DFT results

Within optB88-vdW, CsCl-type CdLu is found to have an electronic density of states near the Fermi level (within about 0.2 eV) of 0.835 states/eV per atom and a mean Fermi velocity ⟨vF⟩ of 4.378 10⁵ m/s.